Calculations on K2CdGeSeS3 (Cm) with PBEsol yield a hole conductivity effective mass (directional harmonic mean) of 0.786 m0 and a K2CdGeSe4–K2CdGeS4 mixing energy (I-42m endmembers as reference) of 3.551 meV atom⁻¹.
Calculations on TeSO4 (Ima2) with r2SCAN yield a hole conductivity effective mass (directional harmonic mean) of 3.790 m0 and a 50th-percentile optical transition energy of 7.191 eV.
With LDA, we obtain for CaBi2O4 (R-3m) a hole conductivity effective mass (directional harmonic mean) of 1.606 m0, an elastic stiffness c11 of 140.2 GPa, an elastic stiffness c12 of 118.0 GPa, an elastic stiffness c13 of 34.32 GPa and an elastic stiffness c33 of 64.38 GPa.
With rMS-RPBEl, we obtain for CdZn2STe2 (I-4m2) a hole conductivity effective mass (directional harmonic mean) of 0.223 m0.
Calculations on Be3HgTe3S (R3m) with HSE06 yield a hole conductivity effective mass (directional harmonic mean) of 0.301 m0, a modulus of rigidity (Hill average) of 32.38 GPa, a Hill-averaged Young's modulus of 82.28 GPa, a Be3HgTe4–Be3HgS4 mixing energy (P-43m endmembers as reference) of 54.54 meV atom⁻¹, a Poisson's ratio from the Hill-averaged bulk and shear moduli of 0.271 and a vL (polycrystal) of 4.218 km/s.
Calculations on a nanosheet of 4H-silver monoiodide (2-layer stack) with r2SCAN yield a hole conductivity effective mass (directional harmonic mean) of 0.548 m0.
Calculations on Lu2SiGeO7 (Cm) with r2SCAN (remark: doubtful) yield a hole conductivity effective mass (directional harmonic mean) of 2.955 m0.
With HSE06, we obtain for RbInS2 (R-3m) (remark: doubtful) a hole conductivity effective mass (directional harmonic mean) of 0.669 m0.
With optPBE-vdW, we obtain for SrMg3SnN4 (Cm) (remark: doubtful) a hole conductivity effective mass (directional harmonic mean) of 1.185 m0.
With r2SCAN+D3(BJ), we obtain for a nanosheet of beta-indium(II) selenide (P63/mmc) (layer number N = 1) a hole conductivity effective mass (directional harmonic mean) of 4.084 m0.
Calculations on InAlS2Se (Cmc21) with LDA yield a hole conductivity effective mass (directional harmonic mean) of 0.917 m0.
With TPSS, we obtain for InAlGa4PAs5 (Cm) a hole conductivity effective mass (directional harmonic mean) of 0.121 m0.
With MS-PBEl, we obtain for a sheet of Sn3S4Se2 (R3) (2 layers) a hole conductivity effective mass (directional harmonic mean) of 0.546 m0.
Calculations on Bi6SeS5Te3 (Cm) with r2SCAN+D3(BJ) yield a hole conductivity effective mass (directional harmonic mean) of 0.504 m0 and a Bi2Se2Te–Bi2S2Te mixing energy (R3m endmembers as reference) of -2.151 meV atom⁻¹.
Calculations on K2AuAgO4 (Amm2) with vdW-DF3-opt2 (remark: doubtful) yield a hole conductivity effective mass (directional harmonic mean) of 2.445 m0.
Calculations on a nanosheet of HfSSe (C2/m) (3-layer stack) with rVV10 yield a hole conductivity effective mass (directional harmonic mean) of 0.196 m0.